{"formula": "oxygen vacancy in amorphous InGaZnO4 (cooling rate 270 K/ps)", "case": "S2 (168-atom structural model)", "xc": "DD-PBE0 + transition-state theory with r2SCAN prefactors", "remark": "a learned potential made the glass; not checked against measurements; corrected for the glass's own relaxation", "log10 of the defect diffusivity in cm²/s, charge +2, 100 °C": -22.0, "log10 of the defect diffusivity in cm²/s, charge +2, 200 °C": -16.9, "log10 of the defect diffusivity in cm²/s, charge +2, 300 °C": -13.6, "log10 of the defect diffusivity in cm²/s, charge +2, 400 °C": -11.5}
{"formula": "O vacancy in amorphous In–Ga–Zn–O with a cation ratio In:Ga:Zn of 1:3:2", "case": "S3 (168-atom structural model)", "xc": "HISS + transition-state theory with r2SCAN prefactors", "remark": "a learned potential made the glass; not checked against measurements", "log10 of the defect diffusivity in cm²/s, charge +2, 100 °C": -19.6, "log10 of the defect diffusivity in cm²/s, charge +2, 200 °C": -15.7, "log10 of the defect diffusivity in cm²/s, charge +2, 300 °C": -13.2, "log10 of the defect diffusivity in cm²/s, charge +2, 400 °C": -11.5}